Calculations on a NiZn contact on H-terminated diamond (110) with r2SCAN with HSE06 band edges (remark: this method failed its lab check) yield an n-type SBH of 4.86 eV and a p-type SBH of 0.43 eV.
Calculations on Cu (111) bonded to bismite-type Bi<sub>2</sub>O<sub>3</sub> (010) with r2SCAN+rVV10 with HSE06 band edges yield an n-type SBH of 1.28 eV.
Calculations on a-Mg<sub>0.9</sub>B<sub>0.1</sub>O<sub>0.76</sub>N<sub>0.19</sub> on a Ge substrate with dielectric-dependent PBE0 (remark: a learned potential made the glass; this method failed its lab check) yield a theoretical insulator band gap of 4.260 eV.
Calculations on Ir (111) bonded to ilmenite-type ZnTiO<sub>3</sub> (10−14) with r2SCAN+rVV10 with HSE06 band edges yield an n-type SBH of 1.79 eV.